polar orthorhombic (Pca21) ZrO₂ with Nb on 6.25% of the cation sites and N on 3.12% of the anion sites, 0 GPa, Zr₃₀Nb₂O₆₂N₂ quasirandom supercell, single configuration | r2SCAN | mean static permittivity (at fixed strain): 27.3 | static permittivity along the long axis a (at fixed strain): 22.0 | static permittivity along b (at fixed strain): 29.5 | static permittivity along the polar axis c (at fixed strain): 30.5